Simulation summary

compound & symmetry & theory & density of states within about 0.2 eV of the Fermi energy [states/eV per atom] & largest local magnetic moment (spin contribution) [μ_B] \\
\hline
ReSe3TaTe & P3m1 & LDA & 0.852 & 0.000 \\